First-principles data

Compound & Case & Theory & Remark & Lower limit of log10 of the uptake rate on oxidised W over that on HfO2 (150 °C) & Upper limit of log10 of the uptake rate on oxidised W over that on HfO2 (150 °C) \\
\hline
amorphous WO$_3$ (a proxy for native W oxide) versus amorphous HfO$_2$ at OH surface densities of 4.1 and 6.7 nm⁻² respectively & initial uptake of tetrakis(dimethylamido)hafnium after the inhibitor trimethoxy(propyl)silane (100 Pa; a layer with a one-molecule gap in each cell wherever it stays), under 10 Pa of precursor & transition-state theory on optB88-vdW//r²SCAN+rVV10 (no better than guessing on published processes) & r2SCAN+rVV10 missed its lab check on sticking probabilities; first steps on ideal surfaces, not a film's selectivity; one patch of a glass that a learned potential made; the limits are for a further step that takes 1 s or no time; this approach missed its lab check on selectivity; uptake on oxidised W is rough & 2.1 & 7.4 \\